Ti4MoMn5 (space group P4/mmm) was studied in DFT (r2SCAN), where its mean Bader charge (Ti) equals 1.15 e, its mean Bader charge (Mo) equals 0.07 e and its mean Bader charge (Mn) equals -0.93 e.
Within DFT (r2SCAN), Ni2CuAl3 (space group P4/mmm, No. 123) is found to have a mean Bader charge (Ni) of -1.96 e, a mean Bader charge (Cu) of -1.41 e and a mean Bader charge (Al) of 1.77 e.
Pd6Zn (space group R-3m, No. 166) was studied in DFT (r2SCAN), where its mean Bader charge (Pd) equals -0.09 e and its mean Bader charge (Zn) equals 0.56 e.
Within DFT (r2SCAN), Mo2Fe3Ni (space group P63/mmc, No. 194) is found to have a mean Bader charge (Mo) of 0.40 e, a mean Bader charge (Fe) of -0.08 e and a mean Bader charge (Ni) of -0.56 e.
potassium lutetium sulfide (space group R-3m, No. 166) was studied in DFT (r2SCAN), where its mean Bader charge (K) equals 0.81 e, its mean Bader charge (Lu) equals 2.00 e and its mean Bader charge (S) equals -1.41 e.
CuSnTe2 (space group P2/m, No. 10) was studied in r²SCAN+rVV10, where its mean Bader charge (Cu) equals 0.22 e, its mean Bader charge (Sn) equals 0.78 e and its mean Bader charge (Te) equals -0.50 e.
Within DFT (r2SCAN), PrMgSi2 (space group I41/amd, No. 141) is found to have a mean Bader charge (Pr) of 1.42 e, a mean Bader charge (Mg) of 1.38 e and a mean Bader charge (Si) of -1.40 e.
Within DFT (r2SCAN), Th2CmO6 (space group P-3m1) is found to have a mean Bader charge (Th) of 2.77 e, a mean Bader charge (Cm) of 2.34 e and a mean Bader charge (O) of -1.31 e.